Relaxed structures from a DFT study of the aqueous equilibrium [As(C2O4)(OH)4]⁻ + C2H2O4 ⇌ [As(C2O4)2(OH)2]⁻ + 2 H2O; ligand, in any protonation state: oxalate

They can include metastable forms and fragments. Learned potentials proposed many of the starting structures.

A dissolved species (1 As, 4 C, 2 H and 10 O atoms, charge -1, singlet), relaxed in B3LYP-D4 in a continuum of water:
17
pbc="F F F"
As 0.623 -0.12 0.287
O -0.767 1.093 0.794
C -0.733 2.259 0.196
O -1.517 3.161 0.391
C 0.437 2.372 -0.815
O 0.645 3.368 -1.47
O 1.157 1.274 -0.872
O -0.305 -1.427 1.286
C -1.212 -2.118 0.632
O -1.875 -3.01 1.111
C -1.351 -1.667 -0.845
O -0.526 -0.697 -1.151
O -2.141 -2.176 -1.61
O 1.939 -1.173 -0.264
O 1.511 0.431 1.715
H 1.729 -1.577 -1.124
H 2.386 0.006 1.737

A dissolved species (1 As, 4 C, 4 H and 11 O atoms, charge -1, singlet), relaxed in B3LYP-D4 in a continuum of water:
20
pbc="F F F"
As -0.592 -0.746 -0.733
O -0.735 0.613 3.542
C 0.268 1.263 2.976
O 0.961 2.049 3.578
C 0.507 0.952 1.469
O -0.353 0.087 1.027
O 1.413 1.502 0.873
O 1.315 -0.916 -0.836
C 1.934 0.072 -1.43
O 3.127 0.11 -1.651
C 0.976 1.217 -1.841
O -0.269 0.974 -1.517
O 1.362 2.219 -2.407
O -0.548 -2.333 0.084
O -2.303 -0.315 -0.451
O -0.807 -1.364 -2.407
H -1.164 0.032 2.88
H -1.425 -2.516 0.462
H -2.807 -0.567 -1.244
H -0.86 -2.334 -2.373

A dissolved species (1 As, 4 C, 2 H and 10 O atoms, charge -1, singlet), relaxed in B3LYP-D4 in a continuum of water:
17
pbc="F F F"
As -0.339 0.377 -0.466
O -1.172 1.143 1.047
C -0.393 1.369 2.081
O -0.757 1.87 3.121
C 1.071 0.925 1.83
O 1.243 0.417 0.634
O 1.941 1.047 2.665
O 0.681 -0.637 -1.694
C 0.636 -1.94 -1.532
O 1.189 -2.743 -2.249
C -0.211 -2.355 -0.301
O -0.732 -1.324 0.318
O -0.358 -3.51 0.031
O 0.097 1.901 -1.262
O -1.883 0.245 -1.322
H 0.98 2.204 -0.989
H -1.993 1.011 -1.912

A dissolved species (1 As, 4 C, 2 H and 10 O atoms, charge -1, singlet), relaxed in B3LYP-D4 in a continuum of water:
17
pbc="F F F"
As -0.16 -0.039 0.632
O -1.439 1.293 0.302
C -2.229 1.08 -0.729
O -3.133 1.811 -1.063
C -1.873 -0.224 -1.491
O -2.477 -0.588 -2.476
O -0.864 -0.86 -0.949
O 1.001 0.944 -0.569
C 2.142 0.365 -0.831
O 3.009 0.819 -1.549
C 2.292 -1 -0.113
O 1.234 -1.308 0.609
O 3.278 -1.694 -0.213
O -1.22 -1.14 1.537
O 0.396 0.931 2.013
H -1.154 -0.933 2.485
H 1.197 0.542 2.405

A dissolved species with 12 outer waters (1 As, 4 C, 26 H and 22 O atoms, charge -1, singlet), relaxed in B3LYP-D4 in a continuum of water:
53
pbc="F F F"
As 0.807 0.273 0.345
O -0.727 0.447 1.43
C -0.526 0.437 2.722
O -1.399 0.564 3.555
C 0.964 0.23 3.087
O 1.725 0.112 2.037
O 1.35 0.182 4.239
O 2.42 -0.242 -0.486
C 2.621 -1.538 -0.63
O 3.593 -2.026 -1.156
C 1.466 -2.372 -0.027
O 0.529 -1.627 0.489
O 1.46 -3.587 -0.036
O 1.278 1.976 0.37
O -0.168 0.268 -1.126
H 1.153 2.404 -0.522
H -0.777 1.083 -1.16
O -3.928 0.67 -0.544
H -3.503 -0.134 -0.912
H -3.932 0.498 0.427
O -0.778 -4.5 1.629
H -0.045 -4.218 1.05
H -1.475 -3.822 1.494
O -2.309 -1.531 -1.229
H -1.481 -1.003 -1.188
H -2.23 -2.084 -2.021
O 0.832 3.193 -2.012
H -0.128 3.046 -2.089
H 0.949 4.156 -1.997
O 0.63 -1.621 -3.119
H 0.376 -0.922 -2.489
H 1.321 -1.206 -3.682
O -3.869 -0.152 2.14
H -3.138 0.234 2.659
H -3.537 -1.046 1.894
O -1.814 2.299 -1.146
H -2.643 1.794 -0.94
H -1.606 2.795 -0.319
O -0.966 3.527 1.211
H -0.115 3.051 1.118
H -0.74 4.464 1.111
O 2.616 -0.354 -4.629
H 2.259 0.06 -5.429
H 2.763 0.394 -3.996
O 3.012 1.543 -2.7
H 2.968 0.96 -1.92
H 2.238 2.133 -2.589
O -2.867 -2.612 1.213
H -3.637 -3.192 1.11
H -2.668 -2.286 0.299
O 4.147 -0.319 4.53
H 4.335 -0.26 5.478
H 3.187 -0.139 4.457
